DFT results

Compound, Space group, Case, Method, Remark, Result
K3H2GeNO3, P-1, "neutral H vacancy (site 2 of 2), supercell size: 40 atoms", HSE06, -, average outward displacement of the defect's nearest neighbors 0.227 Å; displacement d_max of the most displaced host atom 0.237 Å
(010)-oriented ScZrZn2 surface, Cmcm, 9.3 Å thick film, BEEF-vdW, doubtful: it includes the strain energy of another functional's geometry, γ_surf 1.51 J/m2
wurtzite zinc sulphide, P6_3mc, "Na incorporated on the Zn sublattice, site fraction 1/18", r2SCAN, -, "lattice constant a 3.825 Å; unit-cell edge length c 6.283 Å; doped-site bond distance d_avg, averaged over the 4 nearest neighbours 2.574 Å; volume change per atom 1.615 %"
ScIn2N3, P3m1, -, r2SCAN, -, average volume per atom 15.3 Å³ per atom